## gas-phase dissociative electron attachment e⁻ + ScH(NHMe)2 → ScH(NHMe)⁻ + NHMe
r²SCAN-D4//ωB97X-D3(BJ) results
remark: not checked against measurements
thermodynamic threshold (T = 0 K): 3.25 eV

## HZO [Cmmm], point defect Cr(i), in the growth that favours it most, with chemical potentials relative to the elements of 0 eV for Cr
r²SCAN with HSE06 band edges results
remark: a lower state may be missing; not checked against measurements
energy of formation for net charge +3 with the electron chemical potential at the VBM: -8.67 eV
energy of formation for net charge +2 with the electron chemical potential at the VBM: -5.17 eV
energy of formation for net charge +1 with the electron chemical potential at the VBM: -0.85 eV
energy of formation for net charge 0 with the electron chemical potential at the VBM: 3.73 eV
ΔH_f (E_F = E_VBM + E_g/2): -0.72 eV

## InGaZnO4 in a low-density amorphous state at 4.75 g/cm³, O atom (bonded to 2 Ga and 1 Zn; 3.48 Å from the defect) at interstitial H (charge +1; as a hydroxyl; nearest metals Ga at 2.3 Å, Ga at 2.6 Å, In at 2.7 Å, Ga at 2.9 Å and Ga at 3.1 Å)
HSE06 on r²SCAN geometries results
remark: such values missed their lab check; a learned potential made the glass; includes a lasting rearrangement of the glass
C_Q(¹⁷O): 6.30 MHz

## amorphous 4:1:1 indium-gallium-zinc oxide, O atom (bonded to 3 In and 1 Ga; 3.53 Å from the defect) at interstitial H (charge -1; as a hydroxyl; nearest metals Zn at 2.5 Å, In at 2.8 Å, In at 2.8 Å, Ga at 3.0 Å and Ga at 3.1 Å)
HSE06 on r²SCAN geometries results
remark: such values missed their lab check; a learned potential made the glass; it may ionize in a larger cell; metals trap two of the electrons, and in HSE06 such forms are almost never as stable as charge +1
C_Q(¹⁷O): -2.34 MHz